Crystal & System & Method & net spin magnetization integrated over the cell [μ_B] & Largest local spin magnetic moment μ$_{spin}$ [μ_B] \\
\hline
rhombohedral BiAlO$_{3}$ & iron on the aluminum site, 1 in every 8 substituted & GGA-PBEsol & 5.001 & 3.958 \\